Within rev-vdW-DF2//r2SCAN+rVV10, the reaction [C6H6N]* + MoCl5 → Cl* + [C6H6N]MoCl4 at a full inhibitor layer of aniline (bound by aniline + OH* → C6H6N* + H2O; 2.7 per nm²) on OH-terminated amorphous TiO$_2$ (4.1 OH nm⁻²) (1.46 nm² supercell) (remark: not checked against measurements; from a constrained structure, not a true saddle; one patch of a glass that a learned potential made; the products lie above the transition state) is found to have a transition-state level, with the zero of energy at the separated reactants of -1.17 eV.
Within optB88-vdW//r2SCAN+rVV10, the reaction [C6H5N]H* + TiCl4 → [C6H5N]TiCl3* + HCl at a full inhibitor layer of aniline (bound by aniline → C6H6N* + ½ H2; 4.5 per nm²), less one molecule per cell, on pristine TiN(100) (1.78 nm² supercell) (remark: not checked against measurements; a lower path may exist; the top may be a constrained point on the way into the layer) is found to have a transition-state level, with the zero of energy at the separated reactants of -0.26 eV.
Within HSE06-D3(BJ)//r2SCAN+rVV10, the reaction O-[C3H9Si]* + Hf(NMe2)4 → O-Hf(NMe2)3* + [C3H9Si]NMe2 (Hf(NMe2)4 = tetrakis(dimethylamido)hafnium) at a full inhibitor layer of (dimethylamino)trimethylsilane (bound by SiMe3(NMe2) + H* → SiC3H9* + C2H7N; 2.7 per nm²) on amorphous Al2O3 with 7.2 OH per nm² (1.11 nm² cell) (remark: not checked against measurements; from a constrained structure, not a true saddle; one patch of a glass that a learned potential made; the slab has a lower form; the true top may be higher) is found to have a transition-state level, with the zero of energy at the separated reactants of 1.58 eV and an activation barrier relative to the adsorbed state of 2.44 eV.
Within ωB97M-V//r2SCAN+rVV10, the reaction [C4H9O3P]H* + MoO2Cl2 → [C4H9O3P]MoO2Cl* + HCl at a full inhibitor layer of butylphosphonic acid (bound by BuPO3H2 + OH* → PC4H10O3* + H2O; 3.4 per nm²) on OH-terminated amorphous SiO$_2$ (4.1 OH nm⁻²) (1.45 nm² supercell) (remark: not checked against measurements; one patch of a glass that a learned potential made; the slab has a lower form) is found to have a transition-state level, with the zero of energy at the separated reactants of -0.48 eV and an activation barrier relative to the adsorbed state of 0.46 eV.